Simulation summary

HISS predicts that orthorhombic Zr2B3 (Cmcm, no. 63) (+2% uniaxial deformation along [001]) has a DOS within ~0.2 eV of EF of 0.205 states/eV per atom, an elastic strain energy of 7.421 meV per atom and a σ (uniaxial, tension positive) of 10.36 GPa. LDA (VWN) predicts that orthorhombic HfGaB4 (Immm, no. 71) has a DOS within ~0.2 eV of EF of 0.193 states/eV per atom. optB88-vdW predicts that trigonal Zr3S3Se2Te (P3m1, no. 156) has a DOS within ~0.2 eV of EF of 0.183 states/eV per atom. r²SCAN gives triclinic Ni5S (P-1, no. 2) (in the Pd5S lattice) (remark: doubtful: the cells may differ in a second way, such as a distortion that only some of them made, so their differences needn't come from the stated change) a DOS within ~0.2 eV of EF of 0.889 states/eV per atom, a spin polarisation near the Fermi level of -75.64 % and a largest on-site spin moment of 0.988 μB. rMS-RPBEl gives LaNiBi (P63/mmc) a DOS within ~0.2 eV of EF of 0.473 states/eV per atom. WC predicts that B2 PdCu has a DOS within ~0.2 eV of EF of 1.006 states/eV per atom and a mean magnitude of the group velocity on the Fermi surface of 2.992 10⁵ m/s. DFT-LDA predicts that tetragonal Pd5Cu3 (P4/mmm, no. 123) (in the Au5Cu3 lattice) has a DOS within ~0.2 eV of EF of 1.228 states/eV per atom. mBEEF gives Ti5Ni3 (Im-3m) a DOS within ~0.2 eV of EF of 1.568 states/eV per atom. vdW-DF-cx gives orthorhombic Co3Cu3Sn2 (Pmmm, no. 47) a DOS within ~0.2 eV of EF of 0.990 states/eV per atom, a spin polarisation near the Fermi level of -44.65 % and a largest on-site spin moment of 0.813 μB. AM05 predicts that cubic AgW3 (Fm-3m, no. 225) (in the FeW3 lattice) has a DOS within ~0.2 eV of EF of 1.079 states/eV per atom and a mean magnitude of the group velocity on the Fermi surface of 2.685 10⁵ m/s. r²SCAN predicts that Co2IrNi3Ga2 (P-4m2) (+1.5% biaxial strain in the (001) plane, other dimensions held) has a DOS within ~0.2 eV of EF of 0.607 states/eV per atom, a spin polarisation near the Fermi level of -50.37 %, a largest on-site spin moment of 1.825 μB, an elastic strain energy of 6.898 meV per atom and a mean in-plane stress σ∥ (positive = tensile) of 5.879 GPa. GGA-PBEsol predicts that tetragonal Cu3Ge (I4/mmm, no. 139) has a DOS within ~0.2 eV of EF of 0.267 states/eV per atom and a mean magnitude of the group velocity on the Fermi surface of 8.336 10⁵ m/s. r²SCAN gives Mn2Fe3Pt3 (R-3m) (remark: not the ground state) a DOS within ~0.2 eV of EF of 0.596 states/eV per atom, a spin polarisation near the Fermi level of -46.99 % and a largest on-site spin moment of 3.773 μB. r²SCAN gives monoclinic ScAg5 (C2/m, no. 12) (-1% equibiaxial strain in (010)) a DOS within ~0.2 eV of EF of 0.453 states/eV per atom, an elastic strain energy of 0.497 meV per atom and a mean in-plane stress σ∥ (positive = tensile) of -0.471 GPa. GGA-PBEsol predicts that rhombohedral ZnCo2CrO6 (R3, no. 146) (in the ZnMn2CrO6 lattice) has a DOS within ~0.2 eV of EF of 0.520 states/eV per atom, a spin polarisation near the Fermi level of 96.47 % and a largest on-site spin moment of 1.973 μB. GGA-PBEsol gives tetragonal ScNi5In2 (I4/mmm, no. 139) (in the ScPd5In2 lattice) a DOS within ~0.2 eV of EF of 0.718 states/eV per atom. r²SCAN predicts that rhombohedral Ge3Si4C3 (R3m, no. 160) (+3% uniaxial deformation along [11-20]) has a DOS within ~0.2 eV of EF of 0.112 states/eV per atom, an elastic strain energy of 6.145 meV per atom and a σ (uniaxial, tension positive) of 4.672 GPa. PBEsol+SOC gives tetragonal PtNi4 (I4/m, no. 87) ((001) in-plane biaxial strain of +2.4%, no out-of-plane cell relaxation) a DOS within ~0.2 eV of EF of 1.640 states/eV per atom, a largest on-site spin moment of 0.637 μB and a largest orbital moment magnitude on any atom of 0.110 μB. AM05 predicts that Hf4Ru3Zn (P4/mmm) (at 6 GPa) has a DOS within ~0.2 eV of EF of 0.263 states/eV per atom. r2SCAN+rVV10 gives B2 PdAl (Pm-3m) (+0.5% uniaxial strain along [111]) a DOS within ~0.2 eV of EF of 0.298 states/eV per atom, a mean magnitude of the group velocity on the Fermi surface of 11.00 10⁵ m/s, an elastic strain energy of 0.262 meV per atom and a σ (uniaxial, tension positive) of 1.247 GPa. SCAN+rVV10 gives SnTiSe4 (C2/m) a DOS within ~0.2 eV of EF of 0.291 states/eV per atom. DFT-LDA gives tetragonal Cu5AgP (P4/mmm, no. 123) (strained +6.75% in shear between [110] and [001]) a DOS within ~0.2 eV of EF of 0.326 states/eV per atom, an elastic strain energy of 8.893 meV per atom and a τ of 3.262 GPa. GGA-PBEsol gives tetragonal Mn6SiGeC2 (I-42m, no. 121) (+1% equibiaxial strain in (001)) (remark: doubtful) a DOS within ~0.2 eV of EF of 0.538 states/eV per atom, a spin polarisation near the Fermi level of 5.56 %, a largest on-site spin moment of 1.556 μB, an elastic strain energy of 3.413 meV per atom and a mean in-plane stress σ∥ (positive = tensile) of 5.091 GPa. SOGGA gives hexagonal Zr4NiGaN2 (P-6m2, no. 187) (+1.5% equibiaxial strain in (0001)) a DOS within ~0.2 eV of EF of 0.688 states/eV per atom, an elastic strain energy of 5.781 meV per atom and a mean in-plane stress σ∥ (positive = tensile) of 3.796 GPa. MN12-SX predicts that hexagonal Mg3Y3RhAgCu (P-6, no. 174) (remark: doubtful) has a DOS within ~0.2 eV of EF of 0.677 states/eV per atom. GGA-PBEsol gives cubic Ba3InO (Pm-3m, no. 221) a DOS within ~0.2 eV of EF of 0.924 states/eV per atom, a modulus of rigidity (Hill average) of 17.54 GPa, a Young's modulus (Voigt–Reuss–Hill average) of 45.36 GPa, an elastic stiffness constant C11 of 57.37 GPa, an elastic stiffness constant C12 of 26.08 GPa and an elastic stiffness constant C44 of 18.93 GPa. optPBE-vdW predicts that orthorhombic Nb3GaN (Cmcm, no. 63) (-1.6% equibiaxial strain in (001)) has a DOS within ~0.2 eV of EF of 0.506 states/eV per atom. M06-SX predicts that trigonal MgHg2Se3 (P-3m1, no. 164) has a DOS within ~0.2 eV of EF of 0.208 states/eV per atom. vdW-DF-C09 predicts that monoclinic Ta2PdS6 (C2/m, no. 12) ((100) in-plane biaxial strain of +3%, no out-of-plane cell relaxation) has a DOS within ~0.2 eV of EF of 0.088 states/eV per atom. r²SCAN predicts that rhombohedral Fe2CoPt3Ni2 (R3m, no. 160) has a DOS within ~0.2 eV of EF of 0.921 states/eV per atom, a spin polarisation near the Fermi level of -63.16 % and a largest on-site spin moment of 3.146 μB. OFR2 gives trigonal In2AlNAs2 (P-3m1, no. 164) a DOS within ~0.2 eV of EF of 0.342 states/eV per atom. HSE predicts that hexagonal NbZrN2 (P-6m2, no. 187) has a DOS within ~0.2 eV of EF of 0.284 states/eV per atom.